Computed values

Ca2Pd2Ga (C2/c), (100)-oriented surface, thickness t = 19.1 Å by DFT-r2SCAN -> density of states within about 0.2 eV of the Fermi level 0.409 states/eV per atom
RhPt2Zn4 (I4/mmm) by DFT-PBEsol -> density of states within about 0.4 eV of the Fermi level 0.289 states/eV per atom, shear modulus (Hill average) 59.83 GPa, Young's modulus (Hill average) 160.1 GPa, elastic constant C11 238.2 GPa, elastic constant C12 108.5 GPa, elastic constant C13 149.5 GPa